crystal & case & functional & remark & result \\
\hline
a-InGaZnO (In:Ga:Zn = 10:1:1) & O atom (bonded to 3 In and 1 Zn at 1.99 to 2.18 Å), defect-free, melt-quenched sample 7 & HSE06 on r2SCAN geometries & such values missed their lab check; a learned potential made the glass & ¹⁷O quadrupole coupling constant (C_Q) 1.58 MHz \\
bare, unpassivated (110) In$_{0.5}$Ga$_{0.5}$As & Si atom (in Cl3Si; bonded to 3 Cl, and to As of the surface) of reacted SiCl4 (split into Cl3Si (on As) and Cl (on Ga)), adsorption density 0.69 nm⁻² & r2SCAN ΔSCF on r2SCAN+rVV10 geometries & its lab check passed, but had no case like this; the alloy is an ordered stand-in; other products may be lower & Si 2p3/2 binding energy (referenced to the vacuum level of the adsorbate-free surface, calibrated to one measured line) 107.68 eV \\